CuSnF6 [C2/c] by r²SCAN -> elastic constant (C46) 0.8 GPa
BrEuI [Pnma] by r2SCAN+rVV10 -> electron density of states mass 0.32 m_e, effective density of conduction states at 300 K 4.5e+18 per cm³, distance to the next conduction band of its spin 0.61 eV, distance to the conduction bottom of the other spin 0.44 eV, hole density of states mass 43 m_e, effective density of valence states at 300 K 7.1e+21 per cm³